| Crystal | Space group | Case | Functional | Remark | Formation energy from the elements [eV per atom] |
|---|---|---|---|---|---|
| KNbSe3 | R3m, No. 160 | - | DFT (LDA) | - | -0.79 |
| SrAl2Si2 | P-3m1, No. 164 | - | DFT-PBEsol | - | -0.30 |
| EuNi2GaSi | I4mm, No. 107 | - | DFT-PBE | - | -0.59 |
| YScTe2 | R-3m, No. 166 | - | SevenNet-0 (machine-learned potential) | - | -1.28 |
| VNbS4 | Cmmm | - | PET-OMat-S (machine-learned potential) | - | -0.79 |
| Cu2PbP2Cl2 | Fmm2 | - | PBE+D3(BJ) | - | -0.21 |
| SrBiCuS3 | Cmcm | - | DFT-PBE | - | -0.91 |
| GeBiSbTe4 | I-4m2, No. 119 | - | SevenNet-0 (machine-learned potential) | - | -0.09 |
| RbBi2 | Fd-3m, No. 227 | - | DFT-r2SCAN | doubtful: it includes the strain energy of another functional's geometry | -0.33 |
| Mn2FeCo | Pmmm, No. 47 | - | DFT-PBE | doubtful: it includes the strain energy of another functional's geometry | 0.14 |
| NiFe | Pm-3m, No. 221 | - | DFT-PBEsol | - | 0.11 |
| In2Sb2SeTe5 | Cm | - | RPBE+D3 | doubtful: it includes the strain energy of another functional's geometry | -0.26 |
| Ru4Ge3Pb | R3, No. 146 | - | PBE+rVV10L | doubtful: it includes the strain energy of another functional's geometry | -0.02 |
| Sn3Pb3SeS2Te3 | Cm, No. 8 | - | rVV10 | - | -0.46 |
| Ni4AlSi | P-6m2, No. 187 | - | DFT (LDA) | doubtful: it includes the strain energy of another functional's geometry | -0.55 |
| MgCr6Ge6 | P6/mmm, No. 191 | - | DFT-PBE | - | -0.03 |
| LiCo6Bi4 | P-6m2, No. 187 | - | DFT-PBE | doubtful | 0.36 |
| ordered ZnSn0.5Si0.5O3 | R3, No. 146 | - | vdW-DF | - | -2.02 |
| pyrochlore In2Mn2O7 | - | - | PBE+U | - | -1.91 |
| V2CSi | R-3m, No. 166 | - | DFT-PBEsol | doubtful | -0.52 |
| Ta2V3C5 | P-6m2, No. 187 | - | SevenNet-l3i5 (machine-learned potential) | - | -0.22 |
| ZrAl8 | I4/mmm, No. 139 | - | PET-OMat-S (machine-learned potential) | - | -0.12 |
| MnAgP | P-62m, No. 189 | - | DFT-PBE | not the ground state | 0.16 |
| ordered Ta0.5Nb0.5P | Pc, No. 7 | Pc site ordering, fraction of unlike pairs = 38% | DFT-PBEsol | - | -1.07 |